Task: estimate the DFT-r2SCAN result for an O atom (bonded to 3 In and 1 Ga; 3.88 Å from the defect) at interstitial H (charge +1; as a hydroxyl; nearest metals Ga at 2.5 Å, Ga at 2.6 Å, In at 2.6 Å, In at 2.7 Å and In at 2.7 Å) in amorphous InGaZnO4 (cooled at 3 K/ps) (remark: such values missed their lab check; a learned potential made the glass).
Answer: electric quadrupole coupling constant C_Q of the O-17 nucleus 4.39 MHz and electric field gradient asymmetry parameter 0.43

Q: What does HSE06 on r2SCAN geometries give for an O atom (bonded to 2 In and 2 Zn; 1.71 Å from the defect) at an O vacancy holding two H (charge +2; as one H on metal and a hydroxyl; the missing O was bonded to 4 In; nearest metals In at 2.0 Å, In at 2.1 Å, In at 2.4 Å, In at 2.6 Å and In at 3.5 Å) in a-In-Zn-O (cation ratio In:Zn = 1:1) (remark: such values missed their lab check; a learned potential made the glass)?
A: The electric quadrupole coupling constant C_Q of the O-17 nucleus is -3.06 MHz.

Q: What does DFT-r2SCAN give for an O atom (bonded to 1 Ga and 2 Zn at 1.86 to 2.00 Å) in amorphous Ga-Zn oxide (Ga:Zn = 1:2) (defect-free, quenched sample 2) (remark: such values missed their lab check; a learned potential made the glass; the sign means little, as η is near 1)?
A: The electric quadrupole coupling constant C_Q of the O-17 nucleus is 4.58 MHz and the electric field gradient asymmetry parameter is 0.90.

Q: What does LAK on r2SCAN geometries give for an O atom (bonded to 1 In and 2 Ga; 3.79 Å from the defect) at an O vacancy (charge 0; the missing O was bonded to 2 Ga and 1 Zn; nearest metals Zn at 1.6 Å, Ga at 1.6 Å, Ga at 1.6 Å, Ga at 3.1 Å and Ga at 3.3 Å) in a-InGaZnO (In:Ga:Zn = 1:2:1) (remark: such values missed their lab check; a learned potential made the glass)?
A: The electric quadrupole coupling constant C_Q of the O-17 nucleus is 6.08 MHz.

Task: estimate the HSE06 on r2SCAN geometries result for an O atom (bonded to 3 Ga; 3.36 Å from the defect) at interstitial H (charge +1; as a hydroxyl; nearest metals Ga at 2.3 Å, Ga at 2.4 Å, Zn at 2.4 Å, Ga at 2.7 Å and Ga at 2.8 Å) in a-Ga-Zn-O (cation ratio Ga:Zn = 5:1) (remark: such values missed their lab check; a learned potential made the glass).
Answer: electric quadrupole coupling constant C_Q of the O-17 nucleus 3.53 MHz

Task: estimate the DFT-r2SCAN result for an O atom (bonded to 1 In and 2 Ga; 3.10 Å from the defect) at an O vacancy holding one H (charge +1; as H on metal; the missing O was bonded to 1 In and 2 Ga; nearest metals Ga at 1.9 Å, Ga at 1.9 Å, In at 2.7 Å, Zn at 3.4 Å and In at 3.5 Å) in a-InGaZnO (In:Ga:Zn = 1:3:2) (remark: such values missed their lab check; a learned potential made the glass).
Answer: electric quadrupole coupling constant C_Q of the O-17 nucleus 6.11 MHz and electric field gradient asymmetry parameter 0.33

Q: What does HSE06 on r2SCAN geometries give for an O atom (bonded to 1 In and 2 Ga at 1.81 to 2.16 Å) in amorphous In-Ga oxide (In:Ga = 1:1) (defect-free, quenched sample 3) (remark: such values missed their lab check; a learned potential made the glass)?
A: The electric quadrupole coupling constant C_Q of the O-17 nucleus is 4.46 MHz.

Task: estimate the DFT-r2SCAN result for an O atom (bonded to 4 In; 2.96 Å from the defect) at an O vacancy (charge 0; the missing O was bonded to 3 In; nearest metals In at 1.7 Å, In at 2.1 Å, In at 2.3 Å, In at 3.3 Å and In at 4.0 Å) in amorphous In2O3 (remark: such values missed their lab check; a learned potential made the glass; the structure isn't a minimum in HSE06; it may ionize in a larger cell).
Answer: electric quadrupole coupling constant C_Q of the O-17 nucleus 1.00 MHz and electric field gradient asymmetry parameter 0.17

Task: estimate the LAK on r2SCAN geometries result for an O atom (bonded to 4 In; 3.13 Å from the defect) at an O vacancy (charge 0; the missing O was bonded to 4 In; nearest metals In at 1.9 Å, In at 2.1 Å, In at 2.3 Å, In at 2.3 Å and In at 3.4 Å) in amorphous In-Ga-Zn oxide (In:Ga:Zn = 10:1:1) (remark: such values missed their lab check; a learned potential made the glass).
Answer: electric quadrupole coupling constant C_Q of the O-17 nucleus -1.71 MHz

Q: What does HSE06 on r2SCAN geometries give for an O atom (bonded to 3 In and 1 Zn at 1.98 to 2.19 Å) in a-InGaZnO (In:Ga:Zn = 4:2:3) (defect-free, quenched sample 4) (remark: such values missed their lab check; a learned potential made the glass)?
A: The electric quadrupole coupling constant C_Q of the O-17 nucleus is -2.95 MHz.

Q: What does LAK on r2SCAN geometries give for an O atom (bonded to 1 In and 2 Ga; 2.37 Å from the defect) at an O vacancy holding two H (charge 0; as two H on metals; the missing O was bonded to 3 Ga; nearest metals Ga at 2.0 Å, Ga at 2.0 Å, Ga at 2.5 Å, Ga at 3.2 Å and Ga at 3.6 Å) in a-In-Ga-O (cation ratio In:Ga = 1:5) (remark: such values missed their lab check; a learned potential made the glass; the sign means little, as η is near 1)?
A: The electric quadrupole coupling constant C_Q of the O-17 nucleus is -4.67 MHz.

Q: What does LAK on r2SCAN geometries give for an O atom (bonded to 2 In, 1 Ga and 1 Zn; 3.39 Å from the defect) at interstitial H (charge -1; as a hydroxyl; nearest metals Zn at 2.4 Å, In at 2.6 Å, In at 2.7 Å, In at 2.7 Å and In at 2.8 Å) in a-InGaZnO (In:Ga:Zn = 5:1:3) (remark: such values missed their lab check; a learned potential made the glass; it may ionize in a larger cell; metals trap two of the electrons, and in HSE06 such forms are almost never as stable as charge +1)?
A: The electric quadrupole coupling constant C_Q of the O-17 nucleus is 0.53 MHz.